We ran rev-vdW-DF2 on decomposition of adsorbed CH$_3$CO to adsorbed CH$_3$ and adsorbed CO on the Rh(100) surface (remark: this method missed its lab check) and found that its E$_a$ from the adsorbed reactant is 1.07 eV.
When the dissociation of adsorbed CH$_3$CH$_2$OH into adsorbed CH$_2$CH$_2$OH and H on Cl-precovered Ru(0001) (5.9 Cl atoms per nm²) (A = 1.02 nm²) is calculated with rev-vdW-DF2 (remark: this method missed its lab check on clean surfaces' barriers; the barrier may be too high, as the path starts above the reactants' lowest state), the E$_a$ from the adsorbed reactant is 0.81 eV, the activation energy of the reverse reaction from the separately adsorbed products is 0.59 eV and the ΔE$_{TS}$ relative to the clean surface (gas-phase reference for both) is 0.08 eV.